* Mo(NMe2)4 adsorbed on bare Cu2O(111), coverage 0.81 per nm², intact: r2SCAN+rVV10 (remark: partly dissociated, with a bond stretched by over 18%) shortest Mo-O bond length between adsorbate and surface 2.12 Å, shortest N-Cu bond length between adsorbate and surface 1.91 Å, largest change in d(Mo–N) from the free to the adsorbed molecule 0.360 Å, largest change in d(C–N) from the free to the adsorbed molecule 0.027 Å
* Mo(NtBu)2(NMe2)2 adsorbed on bare RuO2(110), undissociated, 0.85 molecules/nm²: rev-vdW-DF2 (remark: partly dissociated, with a bond stretched by over 18%; at best metastable, as a reacted form is lower in r2SCAN+rVV10) shortest Mo-O bond length between adsorbate and surface 2.04 Å
* MoF6 on amorphous SiO2 with 2.1 trimethylsiloxy (OSiMe3) and 2.1 OH groups per nm², undissociated, 0.69 molecules/nm²: r2SCAN+rVV10 (remark: distant slab atoms move, so it may depend on the cell's size; one small patch, and a learned potential made the glass; the surface is metastable, as it has a lower form; at best metastable, as a reacted form is lower in r2SCAN+rVV10) shortest Mo-O bond length between adsorbate and surface 2.20 Å, shortest O-H···F hydrogen bond length, from surface H to acceptor F 1.87 Å, largest change in d(Mo–F) from the free to the adsorbed molecule 0.067 Å